DFT results

We ran r²SCAN+D3(BJ) on ordered Ta0.5Nb0.5OI3 (Cm) (remark: doubtful: the cell and its end members may not have kept one structure) and found that its energy of mixing from NbOI3 and TaOI3 in the C2/m structure is -0.152 meV/atom.